DFT results

Q: What does r²SCAN give for V₄Mo₃Sn in P4/mmm?
A: The worst-axis resistivity scaling figure of merit ρ_0 × λ is 24.2 ×10⁻¹⁶ Ω m².

Task: estimate the r²SCAN result for RhPdZn₄ in C2/m.
Answer: worst-axis resistivity scaling figure of merit ρ_0 × λ 18.2 ×10⁻¹⁶ Ω m²

Task: estimate the r²SCAN result for Ca2Mg3Ni2 in C2/m.
Answer: worst-axis resistivity scaling figure of merit ρ_0 × λ 16.9 ×10⁻¹⁶ Ω m²

Q: What does r²SCAN give for NpCo₂Ge₂ in I4/mmm?
A: The worst-axis resistivity scaling figure of merit ρ_0 × λ is 20.8 ×10⁻¹⁶ Ω m².